Calculated properties

Compound	Space group	Case	Theory	Remark	Result
Ag7In6	#166	(10-11)-oriented surface, 4.8 Å film	DFT-r2SCAN	-	surface energy γ 0.69 J m-2
Mg4Sn3	Immm	-	r2SCAN+D3(BJ)	-	DOS within ~0.2 eV of EF 0.354 states/eV per atom
IrCo2Ga	F-43m	Au substituting for Co (next to 4 Co and 4 Ir), 1 in 16	DFT-PBEsol	-	substitutional energy 1.05 eV
AgCo2Ni	#139	-	PET-OMat-S (machine-learned potential)	without LO-TO splitting	top zone-centre optical mode 244 cm^-1
V4NiGaC2	P-6m2	Sn substituting for Ga, 1 in 4	DFT-r2SCAN	-	lattice parameter a 2.899 angstrom; cell parameter along the c axis 12.60 angstrom; average distance from the dopant site to its 12 nearest neighbors 2.823 angstrom; relative change in volume per atom 1.583 %
Au2Cu2In5Sn3	#42	-	DFT-PBEsol	-	V/N 22.4 Å³/atom
AsMgSb	#36	-	DFT-HSE06	-	calculated energy band gap 0.00 eV
Rh2AgZn3	P4/mmm	(101) surface, 11.5 Å film	r2SCAN+SOC	-	DOS within ~0.2 eV of EF 0.345 states/eV per atom
La2Pd3PtAgGa3	Cm	-	DFT-HSE06	doubtful: it includes the strain energy of another functional's geometry	alloy formation enthalpy from the P-4m2 parent compounds La2Pd4AgGa3 and La2Pt4AgGa3 -2.188 meV atom⁻¹
M-type lutetium orthotantalate	#15	substitutional Re on the Lu site, 25% Re	DFT-r2SCAN	doubtful: the result may have an error that comes from the set-up or the analysis	largest single-site spin moment (m_max) 1.208 μ_B
C5NbSi3Ta	#156	-	DFT-HSE06	-	DOS within ~0.4 eV of EF 0.236 states/eV per atom
AgCa4Mg	#123	-	mBEEF	-	DOS within ~0.4 eV of EF 0.838 states/eV per atom